compound  space group  system  theory  remark  result  observed
4H-Ag  -  neutral lattice vacancy (site 2 of 2), simulation box of 36 atoms  DFT (PBEsol)  -  mean radial displacement of the defect's first coordination shell (positive outward) -0.027 Å; maximum host-atom displacement Δr_max 0.031 Å  -
Y2O3  R-3c  (0001) surface, 10.0 Å film  DFT-LDA  -  electron affinity χ 1.3 eV  Y2O3 (Ia-3): electron affinity = 1.84 eV
ferrite (Fe)  -  (001) facet, film thickness 4.2 Å  DFT (PBE)  -  mean nearest-neighbor separation 2.446 Å; slab thickness between the outermost nuclei 2.809 Å; closest atom–atom distance 2.446 Å  -
AuSb2  Pa-3  Pt substituting for Au, 1 in 8  DFT-LDA  -  mean density of states in a window of roughly ±0.4 eV centred on E_F 0.400 states/eV per atom  -
(010) AuCuSn2 surface  Imm2  film thickness 15.8 Å  DFT (PBEsol)  -  mean density of states in a window of roughly ±0.2 eV centred on E_F 0.450 states/eV per atom  -
BeCl2  P-3m1  freestanding sheet, 2-layer slab  r²SCAN+D3(BJ)  doubtful  vertical distance between the top and bottom atoms 8.246 Å; average interlayer spacing 5.736 Å  -
YGa2AlN4  P2/m  -  DFT (PBE)  -  D_calc 5.925 g/cm³; mean nearest-neighbor separation 2.081 Å; a-axis lattice constant 5.316 Å; cell parameter along the b axis 3.184 Å; cell parameter along the c axis 5.388 Å; β (conventional cell) 106.9 °  -
(11-20) HfWN2 surface  P-6m2  film thickness 8.8 Å  vdW-DF-cx  -  work function 3.9 eV  -
(001) c-TiS2 surface  -  film thickness 9.8 Å  DFT (PBE)  -  calculated band-gap energy 0.2 eV  bulk TiS2 (P-3m1): band gap = 0.2 eV (approximate, degenerate semiconductor)
WMoO4  P-6m2  Nb substituting for W, 1-in-4 replacement  PBE+D3(BJ)  -  calculated energy of the lowest unoccupied state relative to the highest occupied state 0.000 eV  -
Fe7CoNi6  P4/mmm  Cu substituting for Ni (site 2 of 3), with 8.33% copper  DFT (PBEsol)  -  mean density of states in a window of roughly ±0.4 eV centred on E_F 0.947 states/eV per atom  -
In2AlP3  P-3m1  neutral In vacancy, simulation box of 24 atoms  DFT (PBE)  -  mean radial displacement of the defect's first coordination shell (positive outward) 0.061 Å; maximum host-atom displacement Δr_max 0.095 Å  -